First-principles data

Formula  Symmetry  Method  Remark  ΔE_f [eV/atom]
IrRh2Al3  P4/mmm  r2SCAN+SOC  doubtful: it includes the strain energy of another functional's geometry  -1.1
Cr3Sn  P6_3/mmc  r2SCAN  -  0.5